Calculations on In substituting for Zn in Rb2CaZn2S4 [C2/m] (1 in 8) with HSE06 yield a calculated widest gap near the Fermi level of 1.877 eV, a calculated gap between filled and empty levels of 0.736 eV, a net spin moment of the cell of 1 μB and a largest spin moment on one atom of 0.210 μB. With HSE12, we obtain for beta-Mn2V2O7 a net magnetic moment of 0.91 μB per atom. Calculations on a (010)-oriented surface of ordered Ga2Se1.5Te1.5 [Cm] (8.1 Å thick layer) with HSE06 yield an ionization potential of 6.02 eV. With GGA-PBEsol, we obtain for W-site Mo (MoW) in NbWMn4 [F-43m] (1 in every 4 substituted) a density of states within about 0.4 eV of the Fermi level of 1.401 states/eV per atom, a spin polarisation near the Fermi level of 0.10 % and a largest spin moment on one atom of 0.079 μB. With HSE12s+SOC, we obtain for a sheet of CuAsSe2 [Pnma] (2 layers) a calculated band gap of 0.58 eV. With GGA-PBEsol, we obtain for a (0001)-oriented surface of trigonal Na3InCl6 (18.5 Å thick layer) a surface energy of 0.10 J/m². With r²SCAN, we obtain for the (010) surface of CrNiP [Pnma] (5.2 Å film) (remark: not the ground state) a density of states within about 0.2 eV of the Fermi level of 0.521 states/eV per atom, a spin polarisation near the Fermi level of 10.29 % and a largest spin moment on one atom of 3.392 μB. With WC, we obtain for a (100)-oriented surface of MoRu6 [C2/m] (8.4 Å thick layer) a work function of 4.20 eV.